At the r2SCAN with HSE06 band edges level, an aluminum-on-tellurium antisite (Al_Te) in AlYTeO6 (No. 163) (remark: further charges may be stable) shows a triple acceptor level (2-/3-) above Ev of 2.93 eV and a triple acceptor level (2-/3-) below Ec of 2.71 eV.